DFT results

The (111) surface of ZrCuSi2 (space group P4/nmm) was studied in r2SCAN meta-GGA (remark: on (111), nearest to Cu and Zr), where its r²SCAN barrier height ΔE‡ for dissociating adsorbed NH$_3$ equals 1.14 eV and its r2SCAN TS energy for NH$_3$ dissociation relative to the gas-phase molecule and clean surface equals -0.08 eV.
Within r2SCAN meta-GGA, the (001) surface of LaCoSi (space group P4/nmm) is found to have a r²SCAN barrier height ΔE‡ for dissociating adsorbed NH$_3$ of 0.86 eV, a kinetic barrier to dissociative adsorption of NH$_3$ gas with the r2SCAN meta-GGA of 0.28 eV, a r2SCAN final-state (FS) energy of NH$_3$ split into neighbouring adsorbates of -0.96 eV, a r2SCAN TS energy for NH$_3$ dissociation relative to the gas-phase molecule and clean surface of 0.28 eV and a r2SCAN molecular adsorption energy of NH$_3$ of -0.58 eV.
SmCuAs$_2$(102) surface (space group P4/nmm) was studied in r2SCAN meta-GGA (remark: on (102), nearest to As and Sm), where its r²SCAN barrier height ΔE‡ for dissociating adsorbed NH$_3$ equals 0.99 eV, its r2SCAN TS energy for NH$_3$ dissociation relative to the gas-phase molecule and clean surface equals 0.00 eV and its r2SCAN final-state (FS) energy of NH$_3$ split into neighbouring adsorbates equals -1.07 eV.
ZrCuSiP(112) surface (space group P4/nmm) was studied in r2SCAN meta-GGA (remark: on (112), nearest to Cu and Zr), where its r²SCAN barrier height ΔE‡ for dissociating adsorbed NH$_3$ equals 0.93 eV, its r2SCAN TS energy for NH$_3$ dissociation relative to the gas-phase molecule and clean surface equals -0.31 eV and its r2SCAN final-state (FS) energy of NH$_3$ split into neighbouring adsorbates equals -1.44 eV.
The (001) surface of PrFe2Si2 (space group I4/mmm) was studied in r2SCAN meta-GGA (remark: on (001), nearest to Pr and Si), where its r²SCAN barrier height ΔE‡ for dissociating adsorbed NH$_3$ equals 0.75 eV, its kinetic barrier to dissociative adsorption of NH$_3$ gas with the r2SCAN meta-GGA equals 0.02 eV, its r2SCAN final-state (FS) energy of NH$_3$ split into neighbouring adsorbates equals -0.72 eV and its r2SCAN TS energy for NH$_3$ dissociation relative to the gas-phase molecule and clean surface equals 0.02 eV.